Computed values

We ran DFT-r2SCAN on pyrochlore Y2Hf2O7 (space group Fd-3m) and found that its highest vibration at Γ, without the longitudinal shift is 800 cm⁻¹, its strongest Raman line between 120 and 400 cm⁻¹ is 311 cm⁻¹, its scattering efficiency of the strongest Raman line between 120 and 400 cm⁻¹ is 165.2 10⁻⁹ per cm and steradian, its share of the strongest Raman line between 120 and 400 cm⁻¹ in the spectrum's area is 58 % and its scattering efficiency of all the Raman lines between 120 and 400 cm⁻¹, longitudinal ones aside is 200.4 10⁻⁹ per cm and steradian.

When ScMg<sub>2</sub>Au<sub>3</sub> (space group P-3m1, #164) is calculated with DFT-r2SCAN, the highest vibration at Γ, without the longitudinal shift is 252 cm⁻¹, the lowest optical vibration is 39 cm⁻¹ and the frequency of Sc in step with its own copies is 203.9 cm⁻¹.

We ran r2SCAN+U on α-Cu3V2O8 (space group P-1) and found that its highest vibration at Γ, without the longitudinal shift is 916 cm⁻¹.

When BaAgIn<sub>4</sub> (space group Cmcm, #63) is calculated with r2SCAN+rVV10, the highest vibration at Γ, without the longitudinal shift is 161 cm⁻¹, the lowest optical vibration is 35 cm⁻¹ and the frequency of Ba in step with its own copies is 92 cm⁻¹.

We ran DFT-r2SCAN on BaGeTeO<sub>6</sub> (space group P-6c2, #188) and found that its highest vibration at Γ, without the longitudinal shift is 734 cm⁻¹, its strongest Raman line between 120 and 400 cm⁻¹ is 216 cm⁻¹, its scattering efficiency of the strongest Raman line between 120 and 400 cm⁻¹ is 16.5 10⁻⁹ per cm and steradian, its share of the strongest Raman line between 120 and 400 cm⁻¹ in the spectrum's area is 5 % and its scattering efficiency of all the Raman lines between 120 and 400 cm⁻¹, longitudinal ones aside is 37.5 10⁻⁹ per cm and steradian.

We ran DFT-r2SCAN on Ca<sub>4</sub>Sb<sub>2</sub>O<sub>9</sub> (space group P-3c1, #165) and found that its highest vibration at Γ, without the longitudinal shift is 690 cm⁻¹, its scattering efficiency of the strongest Raman line between 120 and 400 cm⁻¹ is 38.5 10⁻⁹ per cm and steradian, its share of the strongest Raman line between 120 and 400 cm⁻¹ in the spectrum's area is 10 % and its scattering efficiency of all the Raman lines between 120 and 400 cm⁻¹, longitudinal ones aside is 138.2 10⁻⁹ per cm and steradian.

When SrBiFeTiO<sub>6</sub> (space group R3, #146) is calculated with DFT-r2SCAN, the highest vibration at Γ, without the longitudinal shift is 753 cm⁻¹, the share of the strongest infrared line in the strength of all is 29 %, the strength of the strongest infrared line is 4066 km/mol per formula unit, the strength per volume of all the infrared lines is 112.54 km/mol per Å³ and the frequency of the strongest infrared line is 243 cm⁻¹.

When V<sub>2</sub>AlB<sub>6</sub> (space group P6/mmm, #191) is calculated with DFT-r2SCAN, the highest vibration at Γ, without the longitudinal shift is 964 cm⁻¹, the lowest optical vibration is 279 cm⁻¹ and the root-mean-square frequency of the vibrations is 594 cm⁻¹.

When In<sub>3</sub>Se<sub>2</sub>S<sub>2</sub> (space group C2/m, #12) is calculated with r2SCAN+rVV10, the highest vibration at Γ, without the longitudinal shift is 232 cm⁻¹.

When foordite (SnNb<sub>2</sub>O<sub>6</sub>) is calculated with DFT-r2SCAN, the highest vibration at Γ, without the longitudinal shift is 893 cm⁻¹, the share of the strongest infrared line between 770 and 1250 cm⁻¹ in the strength of all is 2 %, the strength of the strongest infrared line between 770 and 1250 cm⁻¹ is 337 km/mol per formula unit, the strength per volume of all the infrared lines between 770 and 1250 cm⁻¹ is 2.87 km/mol per Å³ and the strongest infrared line between 770 and 1250 cm⁻¹ is 860 cm⁻¹.

We ran DFT-r2SCAN on GaPO4 (space group I-4) and found that its highest vibration at Γ, without the longitudinal shift is 1065 cm⁻¹, its strongest Raman line between 120 and 400 cm⁻¹ is 348 cm⁻¹, its scattering efficiency of the strongest Raman line between 120 and 400 cm⁻¹ is 32.2 10⁻⁹ per cm and steradian, its share of the strongest Raman line between 120 and 400 cm⁻¹ in the spectrum's area is 20 % and its scattering efficiency of all the Raman lines between 120 and 400 cm⁻¹, longitudinal ones aside is 54.3 10⁻⁹ per cm and steradian.

We ran DFT-r2SCAN on ScHf<sub>2</sub>Sn (space group Cmcm, #63) and found that its highest vibration at Γ, without the longitudinal shift is 201 cm⁻¹, its lowest optical vibration is 71 cm⁻¹ and its frequency of Sc in step with its own copies is 170.8 cm⁻¹.

We ran DFT-r2SCAN on Y4Ir7Ge6 (space group Im-3m) and found that its highest vibration at Γ, without the longitudinal shift is 251 cm⁻¹, its lowest optical vibration is 64 cm⁻¹ and its frequency of Y in step with its own copies is 163.6 cm⁻¹.

When CaCu<sub>4</sub>Al<sub>8</sub> (space group I4/mmm, #139) is calculated with DFT-r2SCAN, the highest vibration at Γ, without the longitudinal shift is 386 cm⁻¹, the lowest optical vibration is 87 cm⁻¹ and the frequency of Ca in step with its own copies is 211.6 cm⁻¹.

We ran DFT-r2SCAN on Y<sub>3</sub>Pt<sub>4</sub>Ge<sub>6</sub> (space group P2<sub>1</sub>/m, #11) and found that its highest vibration at Γ, without the longitudinal shift is 254 cm⁻¹, its lowest optical vibration is 33 cm⁻¹ and its frequency of Y in step with its own copies is 122.1 cm⁻¹.

We ran r2SCAN+U on GaNbO<sub>4</sub> (space group I4<sub>1</sub>md, #109) and found that its highest vibration at Γ, without the longitudinal shift is 843 cm⁻¹, its share of the strongest infrared line in the strength of all is 26 %, its strength of the strongest infrared line is 2341 km/mol per formula unit and its strength per volume of all the infrared lines is 139.88 km/mol per Å³.